DFT results

| compound | symmetry | method | result |
|---|---|---|---|
| S4SbSc3Te2 | Cm | PET-MAD-S 1.6 (machine-learned potential) | lowest zone-center optical phonon frequency (negative if imaginary) 38.47 cm^-1 |
| Ag3Al2InSe6 | I-42d | MACE-MPA-0 (machine-learned potential) | volume per atom 26.6 A^3/atom |